Simulation summary

[PET-MAD (a learned potential)] O hopping along Si⁰-Si²⁺-O at a Si(001)/SiO2 interface, model B (entry 31: Si-Si 2.34 Å, Si-O-Si 143°) at +5.0% strain: energy change in the hop = 4.98 eV, migration barrier = 5.21 eV